[r²SCAN] Ca0.5Sr0.5Ta2O6 [Pnma, orthorhombic], random alloy: average Sr–O bond length = 2.57 angstrom, average Ca–O bond length = 2.51 angstrom
[r2SCAN+rVV10] HfSe0.519S1.481 [P-3m1, trigonal], random alloy: average Hf–S bond length = 2.54 angstrom, average Hf–Se bond length = 2.67 angstrom
[r²SCAN] LaLuO3 [Ia-3, cubic], random alloy: average La–O bond length = 2.42 angstrom, average Lu–O bond length = 2.26 angstrom
[r2SCAN+rVV10] Ag0.35Cu0.65GaTe2 [I-42d, tetragonal], random alloy: average Cu–Te bond length = 2.57 angstrom, average Ag–Te bond length = 2.74 angstrom
[r2SCAN+U] NiCoGeO4 [Fd-3m, cubic], random alloy: average Ni–O bond length = 2.07 angstrom, average Co–O bond length = 2.09 angstrom
[r2SCAN+U] V0.75Ga1.25O3 [C2/c], random alloy: average V–O bond length = 2.03 angstrom, average Ga–O bond length = 2.01 angstrom
[r²SCAN] Ba0.238Sr0.762TiO3 [Pm-3m, cubic], random alloy: average Sr–O bond length = 2.78 angstrom, average Ba–O bond length = 2.81 angstrom
[r²SCAN] MnCoGe0.25Si0.75 [Pnma, orthorhombic], random alloy: average Mn–Si bond length = 2.56 angstrom, average Mn–Ge bond length = 2.59 angstrom, average Co–Si bond length = 2.25 angstrom, average Co–Ge bond length = 2.31 angstrom